Simulation summary

We ran DFT-r2SCAN on NaCuSn2F10·2H2O (#1) and found that its ΔH_f is -2.1 eV per atom.

We ran r2SCAN+rVV10 on Pt2Sn (#139) and found that its ΔH_f is -0.4 eV per atom.

When Cr7Ge (Im-3m) is calculated with DFT-r2SCAN, the ΔH_f is 0.0 eV per atom.

We ran r2SCAN+U on VTeF2 (#141) and found that its ΔH_f is -2.0 eV per atom.

When Nb6GaC4 (#63) is calculated with DFT-r2SCAN, the ΔH_f is -0.6 eV per atom.

We ran DFT-r2SCAN on ScZrTa2Fe8 (#156) and found that its ΔH_f is -0.1 eV per atom.

When YPO4 (#115) (no spin) is calculated with DFT-r2SCAN, the ΔH_f is -3.1 eV per atom.

We ran r2SCAN+U on CoCrO4H2 (#166) and found that its ΔH_f is -1.5 eV per atom.

When Rh2TaSn (#139) is calculated with DFT-r2SCAN, the ΔH_f is -0.5 eV per atom.

When FeBeSi (#129) is calculated with DFT-r2SCAN, the ΔH_f is -0.1 eV per atom.

When VSF (#2) is calculated with r2SCAN+rVV10, the ΔH_f is -2.0 eV per atom.

We ran r2SCAN+rVV10 on Fe2PdS4 (#8) and found that its ΔH_f is -0.4 eV per atom.

When Mg2CoSe3 (#25) is calculated with r2SCAN+rVV10, the ΔH_f is -1.0 eV per atom.

We ran r2SCAN+U on CuFeSc2O6 (#55) and found that its ΔH_f is -2.5 eV per atom.

When AlTaO4 (I41/a) is calculated with DFT-r2SCAN, the ΔH_f is -3.2 eV per atom.

When Sc4SiS8 (#216) is calculated with DFT-r2SCAN, the ΔH_f is -1.7 eV per atom.

We ran r2SCAN+rVV10 on (BF3)(PF3) (P212121) and found that its ΔH_f is -2.8 eV per atom.

We ran DFT-r2SCAN on W3Ge (#133) (no spin) and found that its ΔH_f is 0.2 eV per atom.

We ran DFT-r2SCAN on Mn3CoRu4 (P-3m1) and found that its ΔH_f is 0.0 eV per atom.

When Na3Ba3GaAs4 (#186) is calculated with DFT-r2SCAN, the ΔH_f is -1.0 eV per atom.

We ran DFT-r2SCAN on ordered Mg0.5Zn0.5O (#156) and found that its ΔH_f is -2.3 eV per atom.

When TaRuAs (Pnma) is calculated with DFT-r2SCAN, the ΔH_f is -0.4 eV per atom.

We ran r2SCAN+rVV10 on Rb3VS4 (#217) and found that its ΔH_f is -1.3 eV per atom.

We ran DFT-PBEsol on Li3Sc5W12Si16 (#1) and found that its ΔH_f is -0.5 eV per atom.